Calculated properties

With SevenNet-0 (machine-learned potential), we obtain for the (11-20) surface of CoNiGeSi3 [R3m] (3.8 Å film) a surface energy of 1.0 J/m^2.